First-principles data

When the (311) facet of Po in Pm-3m, #221 (11.9 Å slab) is calculated with DFT (PBEsol), the near-Fermi-level density of states (DOS, window half-width ≈ 0.2 eV) is 0.517 states/eV per atom.
We ran MACE-MPA-0+D3(BJ) (machine-learned potential) on Hf3Zr2Se10 in C2/m and found that its formation energy is -1.37 eV atom⁻¹.
We ran DFT (PBEsol) on the neutral V_Mn defect in Mn2La2BaO7 in I4/mmm, #139 (24-atom host supercell, chemical potentials taken from the elemental phases) and found that its defect formation energy is 2.61 eV.
When a neutral Si vacancy (site 6 of 6) in Ge5Si9C2 in Pmm2 (32-atom cell, from the pure elements) is calculated with DFT-LDA (remark: doubtful: it includes the strain energy of another functional's geometry), the defect formation energy is 3.03 eV.
We ran rVV10 on a neutral Mo-on-W antisite (site 2 of 3) in W3MoS5Te3 in P3m1 (36-atom cell, from the pure elements) and found that its defect formation energy is -0.27 eV.
When CoNi3B4 in Cm is calculated with MACE-MPA-0 (machine-learned potential), the volume is 7.9 Å³ per atom.
We ran hybrid DFT (HSE06) on ZnRu3V2 in P4/mmm, #123 and found that its near-Fermi-level density of states (DOS, window half-width ≈ 0.4 eV) is 0.384 states/eV per atom.
We ran DFT (PBEsol) on CsHgBrI2 in P21/m (remark: without LO-TO splitting) and found that its highest phonon wavenumber at q = 0 (without LO–TO splitting) is 159 1/cm.
We ran EAM (force field) on CoNiPt2 in P-1 and found that its polycrystalline transverse sound velocity is 1.871 km/s and its Θ_D (elastic) is 269.2 K.
When the (10-10) facet of GaNiHf in P-62m, #189 (5.9 Å slab) is calculated with r2SCAN+SOC, the work function φ is 4.09 eV.
We ran DFT (r2SCAN) on the In_Pd defect in Zn2Pd2Ca in P4/mbm, #127 (1/12 substitution) and found that its cell length a is 7.537 Å, its cell length c is 2.980 Å, its avg. dopant–NN distance (12 neighbors) is 2.957 Å and its change in cell volume per atom is 2.079 %.
When V2CrMo3Mn6 in I4mm is calculated with SevenNet-l3i5 (machine-learned potential), the compression modulus is 248 GPa.
When InYSe2S in Cm, #8 is calculated with rev-vdW-DF2, the formation energy is -1.25 eV atom⁻¹.
When Sc4HfRu in P4/mmm is calculated with DFT (r2SCAN), the calculated band gap is 0.00 eV.
When Al2Ga2RhRu3Ta4 in Imm2, #44 is calculated with SevenNet-l3i5 (machine-learned potential), the volume is 15.5 Å³ per atom.
We ran hybrid DFT (HSE06) on the (110) facet of Zn2Pt2Ti in C2/m, #12 (9.8 Å slab) and found that its calculated band gap is 0.00 eV.